Simulation summary

RPBE-D3//r2SCAN+rVV10 run on HexSH adsorbed on amorphous Si3N4 with 4.3 NH2 and 4.3 NH per nm², associative (non-dissociative) adsorption at 0.86 nm⁻² (remark: not checked against measurements; one small patch, and a learned potential made the glass; the surface is metastable, as it has a lower form) finished: adsorption energy (negative if bound) = -0.87 eV
ωB97M-V//r2SCAN+rVV10 run on CF adsorbed on α-quartz SiO2(0001) with 9.7 geminal silanols per nm², coverage 0.70 per nm², intact (remark: the same calculation in r2SCAN+rVV10 missed its lab check; at best metastable, as a reacted form is lower in r2SCAN+rVV10) finished: adsorption energy (negative if bound) = 0.00 eV
RPBE-D3//r2SCAN+rVV10 run on BuPO3H2 adsorbed on bare Cu2O(111), associative (non-dissociative) adsorption at 0.81 nm⁻² (remark: not checked against measurements) finished: adsorption energy (negative if bound) = -2.40 eV
rev-vdW-DF2 run on SiH3OCH(CH2N(CH3)2)(CH3) adsorbed on Ni/Si-terminated NiSi(010) (axes b < a < c) (remark: this method missed its lab check) finished: adsorption energy E_ads (negative = bound) = -1.62 eV, formation energy with gas-phase CH4, NH3, H2O, SiH4 and H2 molecules as reference = 2.20 eV